Calculated properties

Calculations on a substitutional S impurity neighboring a substitutional Ga impurity (S_{Ge}–Ga_{Ge}) in α-germanium (at the measured lattice, charge 0, spin 1/2, about C3v symmetry, nucleus: Ge with 3 Ge at 2.45 to 2.46 Å and 1 S at 2.48 Å, with the most spin, mean of 3 alike) with HSE06 (remark: the cell is far too small for this state; sensitive to the k-mesh; the isotropic part lacks core polarization) yield an isotropic ⁷³Ge hyperfine coupling a of -53.8 MHz and an axial ⁷³Ge hyperfine coupling b (A∥ = a + 2b) of -5.27 MHz. Calculations on substitutional Ru on the Ge site (Ru_{Ge}) in rutile germanium dioxide (charge 0, spin 1, about D2h symmetry, nucleus: Ge with 6 O at 1.88 to 1.91 Å, 3.44 Å from the atom with the most spin, mean of 4 alike) with DD-PBE0 on HSE06 geometries (remark: the isotropic part lacks core polarization) yield an isotropic ⁷³Ge hyperfine coupling a of 1.01 MHz and an axial ⁷³Ge hyperfine coupling b (A∥ = a + 2b) of -0.04 MHz. Calculations on an interstitial K atom neighboring substitutional Ge on the Si site (Kᵢ–Ge_{Si}) in α-quartz silica (charge 0, spin 1/2, about C1 symmetry, nucleus: Ge with 4 O at 1.83 to 1.90 Å, part of the defect and with the most spin) with HSE06 (remark: this charge is never the stable one; the isotropic part lacks core polarization) yield an isotropic ⁷³Ge hyperfine coupling a of -814 MHz and an axial ⁷³Ge hyperfine coupling b (A∥ = a + 2b) of -13.3 MHz. With HSE06, we obtain for Ag on Si's site in zinc-blende SiGe (F-43m) (an ordered alloy, charge -1, spin 1, about C3v symmetry, nucleus: Ge with 4 Si at 2.40 to 2.41 Å, 6.05 Å from the atom with the most spin, mean of 6 alike) (remark: the ground state is unsure; the isotropic part lacks core polarization) an isotropic ⁷³Ge hyperfine coupling a of -5.40 MHz and an axial ⁷³Ge hyperfine coupling b (A∥ = a + 2b) of -0.98 MHz.